Simulation summary

[harmonic transition-state theory on RPBE//rev-vdW-DF2] the reaction SiH4* → SiH3* + H* on Si-terminated Mo3Si(110) precovered with 6.7 I per nm², 1.35 nm² cell (remark: an adsorbed state may be short-lived; the layer rearranges into a higher form than its reference, and a lower one may exist): log10 of the forward rate coefficient in s⁻¹ at 200 °C = -4.9, log10 of the forward rate coefficient in s⁻¹ at 300 °C = -2.3, log10 of the forward rate coefficient in s⁻¹ at 400 °C = -0.4
[CCSD(T)//ωB97X-D3(BJ)] gaseous GeMe2(OMe)2, name: dimethoxydimethylgermane (remark: not checked against measurements): VIE = 9.98 eV, IE_ad = 9.22 eV
[binary-encounter-Bethe (BEB) theory on G0W0 levels//ωB97X-D3(BJ)] gaseous PdI2, name: palladium diiodide (remark: not checked against measurements): electron-impact TICS at 70 eV = 17.1 Å², electron-impact TICS at 100 eV = 16.2 Å², electron-impact TICS at 200 eV = 12.5 Å², electron-impact TICS at 500 eV = 7.21 Å², electron-impact TICS at 1000 eV = 4.33 Å²
[B2GP-PLYP-D3(BJ)//ωB97X-D3(BJ)] the gas-phase dissociative ionization e⁻ + MnCp(CO)2(OH2) → MnCp(CO)(OH2)⁺ + CO + 2 e⁻ (remark: not checked against measurements): thermochemical onset at 0 K = 7.77 eV
[HSE06 on r2SCAN geometries] amorphous In-Ga-Zn oxide (In:Ga:Zn = 3:1:1), O atom (bonded to 1 In, 1 Ga and 1 Zn; 2.40 Å from the defect) at an O vacancy (charge +2; the missing O was bonded to 2 In and 1 Ga; nearest metals Ga at 2.1 Å, In at 2.2 Å, In at 2.3 Å, In at 3.1 Å and Zn at 3.4 Å) (remark: such values missed their lab check; a learned potential made the glass): ¹⁷O NMR quadrupolar coupling parameter C_Q = 5.68 MHz
[HSE] orthorhombic Sb2Se3, Zn in an interstitial position (Zn_{i}) (remark: a lower state may be missing; this method missed its lab check): transition level ε(2+/0) measured from the VBM = 0.92 eV, transition level ε(2+/0) measured down from the CBM = 0.52 eV
[DD-PBE0 on HSE06 geometries] rutile GeO2, substitutional Cr impurity at the Ge site (Cr_{Ge}), charge +1, spin 1/2, about D2h symmetry, nucleus: Cr with 6 O at 1.84 to 1.88 Å, part of the defect and with the most spin (remark: not checked against measurements): ⁵³Cr quadrupole coupling constant = -39.8 MHz
[DD-PBE0 on HSE06 geometries] 4H-SiC in P63mc, Mg on Si's site next to O on C's site, 4H polytype, charge -1, spin 1/2, on the hexagonal site of C and the quasi-cubic site of Si, about Cs symmetry, nucleus: Mg with 1 O at 2.05 Å and 3 C at 2.07 to 2.10 Å, part of the defect, 3.42 Å from the atom with the most spin: ²⁵Mg NQCC = 13.5 MHz, net unpaired spin inside the atomic Voronoi polyhedron = 0.003 electrons
[r2SCAN+rVV10] polar orthorhombic (Pca21) Hf0.75Zr0.25O2 with Ca on 3.12% of the cation sites and compensating vacancies on 1.56% of the O sites, stress-free, one quasi-random Hf23Zr8CaO63 cell, uniform polarization reversal through the tetragonal structure (remark: this method missed its lab check; real films switch at far lower fields): intrinsic switching field from the maximum slope of the energy path, forward = 12.7 MV/cm, intrinsic E_c from the steepest slope of the path (backward) = 11.2 MV/cm
[r²SCAN] amorphous Ga-Zn oxide (Ga:Zn = 1:1), Ga atom (with a share of the trapped electrons; neighbours O at 1.83, 1.90 and 1.91 Å; nearest metal Ga at 2.43 Å; 1.72 Å from the defect) at an O vacancy (charge 0; the missing O was bonded to 2 Ga and 1 Zn; nearest metals Ga at 1.2 Å, Ga at 1.7 Å, Zn at 2.7 Å, Ga at 3.1 Å and Zn at 3.3 Å) (remark: such values missed their lab check; a learned potential made the glass): quadrupole interaction constant C_Q of the ⁷¹Ga nucleus = 17.4 MHz, EFG tensor asymmetry = 0.83
[LDA] monoclinic (P21/c) HfO2 with Sr on 3.12% of the cation sites and Ta on 6.25% of the cation sites, stress-free, one quasi-random Hf29Ta2SrO64 cell: tr(ε^S)/3 (static, relative) = 18.1, lowest eigenvalue of the clamped static dielectric tensor = 14.6, intermediate principal value of the clamped static dielectric tensor = 18.9, maximum principal value of the clamped static dielectric tensor (constant strain) = 20.9
[r²SCAN] HfSi2 in Cmcm, free-standing [100] nanowire (d = 0.58 nm), 6 atoms per unit cell, composition Hf2Si4, T = 300 K, transport along the wire axis (remark: not checked against measurements; magnetic here, unlike the bulk, perhaps spuriously; another spin state competes): ballistic conductance = 3.47 G₀, ballistic conductance per unit cross-sectional area = 1.01 ×10¹⁵ S/m², Sharvin conductance per unit area relative to the bulk value = 2.77, σ/σ_bulk (same constant τ) = 2.07, G↑/(G↑ + G↓) in the ballistic limit (↑ = majority spin) = 42 %
[r2SCAN ΔSCF on r2SCAN+rVV10 geometries] amorphous HfO2 surface with F at an areal density of 6.7 atoms/nm², C atom (bonded to H and 2 C) of intact adsorbed hexafluoroacetylacetone (enol), θ = 0.84 nm⁻² (remark: its lab check passed, but had no case like this; one small patch, and a learned potential made the glass; the surface is metastable, as it has a lower form; a bond of the surface opens): binding energy E_b of the carbon 1s level with respect to the vacuum level of the surface without adsorbates (calibrated to one measured line) = 290.44 eV
[RPBE//rev-vdW-DF2] Ta(cyclo[CCHCHCHCH])(CO)4 adsorbed on N-terminated ε-TaN(10-11) (remark: the same calculation in rev-vdW-DF2 missed its lab check; an adsorbate's ring lies on the surface, and has nearly left its metal; some starts fell apart, so it may be short-lived): formation energy w.r.t. Ta(s) + CH4(g) + H2O(g) + H2(g) = 12.63 eV
[DD-PBE0 on HSE06 geometries] HfZrO4 in Pc, Sr-W pair (Sr_{Hf}–W_{Hf}), polar orthorhombic phase, Hf and Zr in alternate (001) planes, charge -2, spin 1, about C1 symmetry, nucleus: O with 1 W at 2.07 Å, 1 Hf at 2.13 Å and 1 Zr at 2.15 Å, 2.07 Å from the atom with the most spin (remark: the sign means little, as η is near 1): ¹⁷O quadrupolar coupling constant C_Q = 2.66 MHz
[HSE06-D3//r2SCAN+rVV10] HNMe2 adsorbed on bare β-Si3N4(10-10), coverage 0.76 per nm², intact (remark: not checked against measurements; a bond of the surface opens): adsorption energy (negative if bound) = -2.86 eV
[r²SCAN] HfB2 in P6/mmm, AlB2 prototype, [0001] tensile loading, all other stresses zero: lateral strain ε_lat parallel to [2-1-10] at 30% axial extension = -3.0 %, lateral strain ε_lat parallel to [2-1-10] at 32.5% axial extension = -3.1 %, lateral strain ε_lat parallel to [2-1-10] at 35% axial extension = -3.2 %, lateral strain ε_lat parallel to [2-1-10] at 37.5% axial extension = -3.3 %, lateral strain ε_lat parallel to [2-1-10] at 40% axial extension = -3.4 %
[HSE06 ΔSCF on r2SCAN+rVV10 geometries] bare (0001) surface of α-Al2O3, surface Al atom (bonded to 3 O, and to C of the adsorbate; 0.4 Å above the adsorbate-free surface's top heavy atom) beside intact adsorbed CH2, θ = 0.73 nm⁻²: XPS chemical shift of Al 2p3/2 from the substrate component = -0.27 eV
[r2SCAN ΔSCF on r2SCAN+rVV10 geometries] hydroxylated β-Ga2O3(010), with 5.8 terminal OH and 5.8 bridging OH per nm², surface Ga atom (bonded to 5 O, and to O of the adsorbate; 1.8 Å below the adsorbate-free surface's top heavy atom) beside reacted acetylacetone (enol) (split into C5H7O2 (on Ga) and H (on O)), coverage 0.73 per nm² (remark: its lab check passed, but had no case like this; its calibration, in a metal, may not carry over; other products may be lower): binding energy E_b of the gallium 2p3/2 level with respect to the vacuum level of the surface without adsorbates (calibrated to one measured line) = 1122.37 eV
[PBEsol ΔSCF on r2SCAN+rVV10 geometries] bare Mo(110), N atom (in C10H24N3W; bonded to C and W, and to 2 Mo of the surface) of reacted W(NtBu)2(NMe2)2 (split into C10H24N3W (on Mo) and C2H6N (on Mo)), coverage 0.65 per nm² (remark: its lab check passed, but had no case like this; other products may be lower): N 1s binding energy (referenced to the Fermi level, calibrated to one measured line) = 397.90 eV
[GGA-PBEsol] a single Au adatom on Ir(111) under 1.5% of biaxial tension (remark: not checked against measurements): hopping barrier along the easiest diffusion direction = 0.185 eV
[r2SCAN with a full core hole] amorphous oxide of In and Zn in the atomic ratio 5:1, O atom (neighbours Zn at 2.09 Å (which has 4 O), In at 2.11 Å (5 O), Zn at 2.15 Å (5 O), In at 2.17 Å (6 O)), pristine, quenched model 3, 1 eV broadening, energies calibrated against the measured ZnO peak (remark: not checked against measurements; a learned potential made the glass): maximum cross-section σ_max of the 1st of 2 O K-edge absorption peaks = 0.93 Mb, oxygen K-edge photoabsorption cross section at peak 2 of 2 = 0.98 Mb
[r²SCAN] Si in Fd-3m, cleavage through a sheet of Ge on Si sites in the (111) plane, 3.9 Ge per nm² or 1 per 2 primitive cells of the plane, neutral cell, cut between atomic planes 2.36 Å apart: energy per unit area to pull the two half-crystals rigidly apart by 2.2 Å = 2.956 J/m^2, decohesion energy for complete rigid separation = 3.093 J/m^2
[r²SCAN] In2O3 with an amorphous structure, O atom (bonded to 3 In; 2.35 Å from the defect) at interstitial H (charge +1; as a hydroxyl; nearest metals In at 2.7 Å, In at 2.7 Å, In at 2.7 Å, In at 3.2 Å and In at 3.8 Å) (remark: such values missed their lab check; a learned potential made the glass; the structure isn't a minimum in HSE06): ¹⁷O NMR quadrupolar coupling parameter C_Q = 5.35 MHz, EFG tensor asymmetry = 0.30